Computed values

crystal; space group; case; functional; remark; result
TaW3Si8; P4/mmm, no. 123; substitutional Nb impurity at the W site (site 2 of 2), 1 of 6 replaced; LDA (VWN); -; density of states within about 0.4 eV of the Fermi level 0.231 states/eV per atom
Ba3Al3Si2Ge; R32, no. 155; -; r²SCAN; -; volume 28.0 Å³/atom
cubic Mo4GaSe8; -; -; SevenNet-l3i5 (machine-learned potential); -; formation energy -0.60 eV/atom
Bi3SbTe6; Cm, no. 8; isolated sheet, 2L; PBE+D3(BJ); doubtful; electron affinity 4.42 eV
Sn3S4Se2; -; substitutional Cl impurity at the S site (site 2 of 4) in a sheet, 1 of 12 replaced; PET-OMat-S (machine-learned potential); -; substitution energy -0.88 eV
SrCaGaTaO6; I-4, no. 82; -; GGA-PBEsol; -; volume 11.9 Å³/atom
Mg3Cd3TeS5; P31m, no. 157; -; DFT-LDA; doubtful: it includes the strain energy of another functional's geometry; energy of mixing from MgCdS2 and MgCdTe2 in the P3m1 structure 3.960 meV/atom
Ge3Si7; Imm2; -; GGA-PBEsol; -; "lattice constant a 3.889 Å; lattice constant b 3.891 Å; lattice constant c 27.45 Å"